H elimination from Mo((CH₃)₃CN)2(N(CH₃)₂)2* to Mo(CH₃C(CH₂)(CH₃)N)((CH₃)₃CN)(N(CH₃)₂)2* + H* on the Mo(110) slab precovered by 4.6 CO species per nm², surface cell area 1.75 nm²
functional: harmonic transition-state theory on r2SCAN+rVV10//rev-vdW-DF2
remark: the same calculation in rev-vdW-DF2 missed its lab check on clean surfaces' barriers; any barrier to entering the layer is left out; may be too fast, as any rise to the separated fragments isn't counted
log10 of the reaction probability per collision from the gas (300 °C, if the layer doesn't block it): 0.0

elementary step HCOOH(ad) → HCOO(ad) + H(ad) on acac-modified Ir(111) (ligand density 3.1 nm⁻²), 1.61 nm² cell, acac: acetylacetonate
functional: harmonic transition-state theory on optB88-vdW//rev-vdW-DF2
remark: the same calculation in rev-vdW-DF2 missed its lab check on clean surfaces' barriers; the layer has a lower arrangement that the search missed; counts from the reactant's rearranged layer; the top may be too high, as its layer is in a higher form than the reactant's; the search may have missed a lower arrangement of the layer; any barrier to entering the layer is left out
log10 of the reaction probability per collision from the gas (300 °C, if the layer doesn't block it): -4.8

the reaction RhCl(CO)2* → RhCl(CO)* + CO* on Rh(211) precovered with 5.6 Al per nm², 1.07 nm² cell
functional: harmonic transition-state theory on optB88-vdW//rev-vdW-DF2
remark: the same calculation in rev-vdW-DF2 missed its lab check on clean surfaces' barriers; may be too fast, as any rise to the separated fragments isn't counted
log10 of the reaction probability per collision from the gas (300 °C): 0.0

CH₃CH₂OH* → CH₃CH₂O* + H*, Ru(0001), 1.9 chd nm⁻² precoverage, 1.59 nm² cell, chd: 1,3-cyclohexadiene
functional: harmonic transition-state theory on rev-vdW-DF2
remark: this method missed its lab check on clean surfaces' barriers; any barrier to entering the layer is left out
log10 of the reaction probability per collision from the gas (300 °C, if the layer doesn't block it): -1.4